| formula | case | functional | remark | result |
|---|---|---|---|---|
| pseudomorphic Si0.5Ge0.5 on Si(001) | Ge atom (bonded to 2 Si at 2.42 Å and 1 Ge at 2.52 Å; 2.1 Å from the defect's centre; 0.8 Å into the Si0.5Ge0.5 from the interface) at a Ge vacancy (charge -1; spin moment 1 μB; 2.1 Å into the Si0.5Ge0.5 from the interface) in a stack | r2SCAN ΔSCF on HSE06 geometries | atoms' shifts narrowly missed their lab check; one small model of the interface; the mean of any spin-split line | ΔBE(Ge 2p) vs. the interior average of defect-free Si0.5Ge0.5 -0.83 eV |
| Ge | substitutional Pt dopant, at the measured lattice, charge 0, atom: Ge with 1 Pt at 2.38 Å and 3 Ge at 2.43 to 2.44 Å, 2.4 Å from the defect | HSE06 ΔSCF on r2SCAN geometries | such values missed their lab check; the ground state's spin is unsure; one k-point can split like atoms by about 0.3 eV | Ge 2p core-level shift relative to the perfect crystal -0.64 eV |